Simulation summary

Task: estimate the r2SCAN+rVV10 result for trigonal Sc2CF2 in P-3m1 (remark: doubtful).
Answer: hole conductivity effective mass (directional harmonic mean) 1.094 m₀

Task: estimate the DFT (r2SCAN) result for K4Bi3SbS4Se4 in Cm (remark: doubtful).
Answer: hole conductivity effective mass (directional harmonic mean) 1.386 m₀

Q: What does r2SCAN+D3(BJ)-ATM give for orthorhombic BiNO4 in Aem2 (remark: doubtful)?
A: The hole conductivity effective mass (directional harmonic mean) is 3.918 m₀.

Q: What does r2SCAN+D4 give for tetragonal Cs2TeCl4Br2 in I4/mmm?
A: The hole conductivity effective mass (directional harmonic mean) is 1.420 m₀.

Q: What does rVV10 give for a sheet of CoFCl in P21/m (1 layer) (remark: doubtful)?
A: The hole conductivity effective mass (directional harmonic mean) is 5.834 m₀.

Q: What does DFT (r2SCAN) give for monoclinic Sc3LaN2O3 in Cm (remark: doubtful)?
A: The hole conductivity effective mass (directional harmonic mean) is 1.847 m₀.

Task: estimate the DFT (PBEsol) result for hexagonal Na3Ba3SbBi2 in P-62m.
Answer: hole conductivity effective mass (directional harmonic mean) 0.163 m₀, Hill shear modulus 18.36 GPa, VRH Young's modulus 44.86 GPa, elastic stiffness constant C11 44.88 GPa, elastic stiffness constant C12 13.89 GPa and elastic stiffness constant C13 17.75 GPa

Task: estimate the HSEsol result for cubic SrBaNaO6I in F-43m (remark: doubtful).
Answer: hole conductivity effective mass (directional harmonic mean) 1.608 m₀

Task: estimate the DFT (PBEsol) result for tetragonal Pb4CaTeSe4 in I4/m (remark: doubtful).
Answer: hole conductivity effective mass (directional harmonic mean) 0.234 m₀

Q: What does HLE17 give for trigonal magnesium lead sulfide (Mg2PbS3) in P-3m1?
A: The hole conductivity effective mass (directional harmonic mean) is 0.509 m₀.

Task: estimate the DFT (PBEsol) result for tetragonal ordered CsO4I0.5Br0.5 in I-4m2 (remark: doubtful: two programs disagree under PBEsol).
Answer: hole conductivity effective mass (directional harmonic mean) 4.730 m₀

Q: What does LAK give for triclinic niobium vanadium oxide (NbV3O10) in P1?
A: The hole conductivity effective mass (directional harmonic mean) is 2.872 m₀.

Task: estimate the DFT (r2SCAN) result for monoclinic Pb5SnSeTeS4 in Pm.
Answer: hole conductivity effective mass (directional harmonic mean) 0.211 m₀ and ΔH_mix relative to SnPb5SeTe5 (Pm) and SnPb5SeS5 (Pm) 21.17 meV per atom

Task: estimate the rVV10 result for a 2D slab of monoclinic PtSn4S3Se7 in Cm (layer number N = 1).
Answer: hole conductivity effective mass (directional harmonic mean) 0.537 m₀

Q: What does hybrid DFT (HSE06) give for monoclinic magnesium silver indium selenide (Mg2AgInSe4) in Cm (remark: doubtful)?
A: The hole conductivity effective mass (directional harmonic mean) is 0.500 m₀.

Q: What does DFT (LDA) give for monoclinic GeBiSbTe4 in C2/m?
A: The hole conductivity effective mass (directional harmonic mean) is 0.110 m₀.

Q: What does PBEsol+D3(BJ) give for monoclinic ordered Mg0.4Cd0.6S0.4Se0.6 in Cm?
A: The hole conductivity effective mass (directional harmonic mean) is 0.571 m₀.

Q: What does PBEsol+SOC give for CoSb2O6 in P-31m (remark: not the ground state; doubtful: the gap is so narrow that the bands may be inverted)?
A: The hole conductivity effective mass (directional harmonic mean) is 6.434 m₀.

Task: estimate the TASK result for K2HfHF5 in Amm2 (remark: doubtful).
Answer: hole conductivity effective mass (directional harmonic mean) 9.108 m₀

Task: estimate the mTASK result for monoclinic InSbSe in Cm.
Answer: hole conductivity effective mass (directional harmonic mean) 0.783 m₀

Task: estimate the DFT (PBEsol) result for Yb2NbAsO8 in I-4m2.
Answer: hole conductivity effective mass (directional harmonic mean) 5.018 m₀, Hill shear modulus 54.18 GPa, VRH Young's modulus 144.9 GPa, maximum phonon frequency at Γ (simulation cell) 917.7 cm^-1, ΔH_mix relative to YbNbO4 (I41/amd) and YbAsO4 (I41/amd) 2.182 meV per atom and polycrystalline Poisson's ratio ν (Hill average) 0.338

Task: estimate the DFT (PBEsol) result for AgCNTe in Pnnm.
Answer: hole conductivity effective mass (directional harmonic mean) 0.414 m₀

Task: estimate the OFR2 result for orthorhombic lutetium zirconium titanium oxide (Lu2ZrTiO7) in Imma.
Answer: hole conductivity effective mass (directional harmonic mean) 1.136 m₀

Task: estimate the MGGAC result for a 2D slab of rhombohedral CdAt2 in R-3m (2-layer slab).
Answer: hole conductivity effective mass (directional harmonic mean) 0.586 m₀

Task: estimate the DFT (r2SCAN) result for monoclinic PbCdKCsO4 in P2/m (remark: doubtful).
Answer: hole conductivity effective mass (directional harmonic mean) 1.221 m₀

Task: estimate the DFT (PBEsol) result for tetragonal AuCuCs2Cl2Br4 in I4/mmm.
Answer: hole conductivity effective mass (directional harmonic mean) 0.271 m₀, Hill shear modulus 7.91 GPa, VRH Young's modulus 20.41 GPa, elastic stiffness constant C11 30.21 GPa and elastic stiffness constant C12 17.87 GPa

Q: What does DFT (PBEsol) give for BaPbSr2Hf2S8 in Amm2 (remark: doubtful)?
A: The hole conductivity effective mass (directional harmonic mean) is 0.894 m₀.

Q: What does revTPSS give for monoclinic PoHgSe2 in C2/m?
A: The hole conductivity effective mass (directional harmonic mean) is 0.468 m₀.

Q: What does GLLB-SC give for Hf3Zr3S2Se10 in Cm?
A: The hole conductivity effective mass (directional harmonic mean) is 0.326 m₀.

Task: estimate the DFT (PBEsol) result for rhombohedral bismuth indium fluoride (BiInF6) in R-3.
Answer: hole conductivity effective mass (directional harmonic mean) 1.230 m₀, Hill shear modulus 12.71 GPa, VRH Young's modulus 25.01 GPa, elastic stiffness constant C11 22.80 GPa and elastic stiffness constant C12 -10.69 GPa

Q: What does DFT (r2SCAN) give for orthorhombic potassium palladium telluride (K2PdTe2) in Immm (remark: doubtful)?
A: The hole conductivity effective mass (directional harmonic mean) is 0.536 m₀.

Task: estimate the vdW-DF3-opt2 result for tetragonal ordered Cd0.5Zn0.5SiAs2 in I-4.
Answer: hole conductivity effective mass (directional harmonic mean) 0.116 m₀